Calculated properties

Crystal  Space group  System  Functional  Remark  Result  expt.
amorphous SiOCN network in which 11% of the atoms are hydrogen (simulation cell Si$_{40}$O$_{40}$N$_{18}$C$_{10}$H$_{14}$)  -  reaction Si-O + H2 → Si-H + H-O of one molecule with one Si-O bond, for cleavage of one typical 1.63 Å bond between the Si under attack (bound to 2 O, 1 N, 1 C) and the departing O (bound to 2 Si, bond angle 126°)  transition-state theory on r2SCAN+rVV10  not checked against measurements; the glass is a bond-switching model; the attacked bond doesn't fully break; no tunnelling or back reaction  log10 of the pre-exponential factor in s⁻¹ at 25 °C, including the zero-point contribution 10.9; common logarithm of the rate constant in s⁻¹ at T = 400 °C, given a molecule neighboring the bond -10.8; log10(r/s⁻¹) for the per-bond rate r at 400 °C and an equilibrium gas pressure of 1 bar -14.8; log10 of the pre-exponential factor in s⁻¹ at 400 °C, including the zero-point contribution 10.8; common logarithm of the rate constant in s⁻¹ at T = 900 °C, given a molecule neighboring the bond -1.7; log10(r/s⁻¹) for the per-bond rate r at 900 °C and an equilibrium gas pressure of 1 bar -5.7  -
diamond cubic Si  Fd-3m  Ni on Si's site, net spin 0 μB at charge 0 and 1 μB at charge -1  hybrid DFT (HSE06)  the spin is unsure  acceptor level (0/-) above E$_{v}$ 0.61 eV; acceptor level (0/-) below E$_{c}$ 0.53 eV  Si (Fd-3m): defect level above the valence band = 0.77 eV (for Ni, 300 K, acceptor), defect level below the conduction band = 0.43 eV (for Ni, acceptor)